Calculated properties

Q: What does CCSD(T)//ωB97X-D3(BJ) give for LaO(OH) → LaO + OH (gas phase) (remark: not checked against measurements)?
A: The BDE at 0 K is 4.65 eV.

Q: What does B2GP-PLYP-D3(BJ)//ωB97X-D3(BJ) give for the gas-phase dissociation Si(SiH3)F3 → Si(SiH3)F2 + F (remark: not checked against measurements)?
A: The BDE at 0 K is 6.78 eV.

Q: What does r2SCAN-D4//ωB97X-D3(BJ) give for the gas-phase dissociation TiCl(OEt) → Ti(OEt) + Cl (remark: not checked against measurements; a ground state's spin is unsure)?
A: The BDE at 0 K is 5.30 eV.

Task: estimate the PBE0-D3(BJ)//ωB97X-D3(BJ) result for the gas-phase dissociation SnH2Me → SnHMe + H (remark: not checked against measurements).
Answer: BDE at 0 K 2.00 eV

Task: estimate the B2GP-PLYP-D3(BJ)//ωB97X-D3(BJ) result for the gas-phase dissociation BCl3(py) → BCl2(py) + Cl (py: pyridine) (remark: not checked against measurements).
Answer: BDE at 0 K 3.79 eV

Q: What does ωB97M-V//ωB97X-D3(BJ) give for the gas-phase dissociation RhClBr → RhCl + Br (remark: not checked against measurements)?
A: The BDE at 0 K is 2.45 eV.

Q: What does B2GP-PLYP-D3(BJ)//ωB97X-D3(BJ) give for TiCl(NH2)2 → TiCl(NH2) + NH2 (gas phase) (remark: not checked against measurements)?
A: The BDE at 0 K is 4.03 eV.

Task: estimate the r2SCAN-D4//ωB97X-D3(BJ) result for the gas-phase dissociation SiMe(NH2)3 → SiMe(NH2)2 + NH2 (remark: not checked against measurements).
Answer: BDE at 0 K 4.46 eV

Q: What does CCSD(T)//ωB97X-D3(BJ) give for the gas-phase dissociation ZnMeI → ZnI + CH3 (remark: not checked against measurements)?
A: The BDE at 0 K is 3.15 eV.

Task: estimate the ωB97M-V//ωB97X-D3(BJ) result for I atom loss from gaseous CHFI2 to form CHFI (remark: not checked against measurements).
Answer: BDE at 0 K 2.03 eV

Task: estimate the B2GP-PLYP-D3(BJ)//ωB97X-D3(BJ) result for the gas-phase dissociation BBr3(SMe2) → BBr3 + Me2S (remark: not checked against measurements).
Answer: BDE at 0 K 0.86 eV

Task: estimate the PBE0-D3(BJ)//ωB97X-D3(BJ) result for Cl atom loss from gaseous CCl3I to form CCl2I (remark: not checked against measurements).
Answer: BDE at 0 K 2.75 eV

Q: What does ωB97M-V//ωB97X-D3(BJ) give for the gas-phase dissociation RhH(chd) → RhH + chd (chd: 1,3-cyclohexadiene) (remark: not checked against measurements)?
A: The BDE at 0 K is 1.96 eV.

Q: What does B2GP-PLYP-D3(BJ)//ωB97X-D3(BJ) give for Ru(O2CH) → Ru + O2CH (gas phase) (remark: not checked against measurements; an atom's spin-orbit lowering may be too small)?
A: The BDE at 0 K is 3.89 eV.

Task: estimate the r2SCAN-D4//ωB97X-D3(BJ) result for the gas-phase dissociation Ta(iPr)F4 → Ta(iPr)F3 + F (remark: not checked against measurements).
Answer: BDE at 0 K 6.14 eV

Q: What does ωB97M-V//ωB97X-D3(BJ) give for the gas-phase dissociation SnMe2(NMe2) → SnMe2 + NMe2 (remark: not checked against measurements)?
A: The BDE at 0 K is 1.54 eV.

Q: What does ωB97M-V//ωB97X-D3(BJ) give for the gas-phase dissociation HiPr-fmd → CH3CHNHCHNCH(CH3)2 + CH3 (parent molecule: N,N'-diisopropylformamidine) (remark: not checked against measurements)?
A: The BDE at 0 K is 3.48 eV.

Q: What does B2GP-PLYP-D3(BJ)//ωB97X-D3(BJ) give for the gas-phase dissociation SnMe3(OH) → SnMe2(OH) + CH3 (remark: not checked against measurements)?
A: The BDE at 0 K is 2.86 eV.

Q: What does r2SCAN-D4//ωB97X-D3(BJ) give for Cl atom loss from gaseous ScCl2 to form ScCl (remark: not checked against measurements; a ground state's spin is unsure)?
A: The BDE at 0 K is 5.08 eV.

Task: estimate the PBE0-D3(BJ)//ωB97X-D3(BJ) result for the gas-phase dissociation MoF4(OH) → MoF3(OH) + F (remark: not checked against measurements).
Answer: BDE at 0 K 4.22 eV

Q: What does ωB97M-V//ωB97X-D3(BJ) give for the gas-phase dissociation Zn(MeCp) → Zn + MeCp (remark: not checked against measurements)?
A: The BDE at 0 K is 0.53 eV.

Q: What does r2SCAN-D4//ωB97X-D3(BJ) give for the fragmentation of SrCl into strontium and chlorine atoms in the vapor phase (remark: not checked against measurements)?
A: The BDE at 0 K is 4.61 eV.

Q: What does PBE0-D3(BJ)//ωB97X-D3(BJ) give for the gas-phase dissociation Ga(C5Me5)Me → GaMe + C5Me5 (remark: not checked against measurements)?
A: The BDE at 0 K is 1.10 eV.

Q: What does B2GP-PLYP-D3(BJ)//ωB97X-D3(BJ) give for the gas-phase dissociation RuCp(SiH3)(CO) → RuCp(CO) + SiH3 (remark: not checked against measurements)?
A: The BDE at 0 K is 3.83 eV.

Q: What does ωB97M-V//ωB97X-D3(BJ) give for the gas-phase dissociation GeH(CF3) → Ge(CF3) + H (remark: not checked against measurements)?
A: The BDE at 0 K is 2.91 eV.

Task: estimate the PBE0-D3(BJ)//ωB97X-D3(BJ) result for the gas-phase dissociation SeMe(iPr) → Se(iPr) + CH3 (remark: not checked against measurements).
Answer: BDE at 0 K 2.62 eV

Task: estimate the B2GP-PLYP-D3(BJ)//ωB97X-D3(BJ) result for GaCl3(CO) → GaCl3 + CO (gas phase) (remark: not checked against measurements).
Answer: BDE at 0 K 0.35 eV

Q: What does B2GP-PLYP-D3(BJ)//ωB97X-D3(BJ) give for the gas-phase dissociation InMe2(nBu) → InMe2 + nBu (remark: not checked against measurements)?
A: The BDE at 0 K is 2.52 eV.

Task: estimate the r2SCAN-D4//ωB97X-D3(BJ) result for the gas-phase dissociation BCl2(NHtBu) → BCl(NHtBu) + Cl (remark: not checked against measurements).
Answer: BDE at 0 K 4.94 eV

Q: What does CCSD(T)//ωB97X-D3(BJ) give for the gas-phase dissociation AlH(SiMe3) → Al(SiMe3) + H (remark: not checked against measurements)?
A: The BDE at 0 K is 2.28 eV.

Task: estimate the r2SCAN-D4//ωB97X-D3(BJ) result for the gas-phase dissociation GaOI → GaI + O (remark: not checked against measurements).
Answer: BDE at 0 K 3.42 eV

Task: estimate the CCSD(T)//ωB97X-D3(BJ) result for the gas-phase dissociation SiH2(iBu) → SiH2 + iBu (remark: not checked against measurements).
Answer: BDE at 0 K 2.62 eV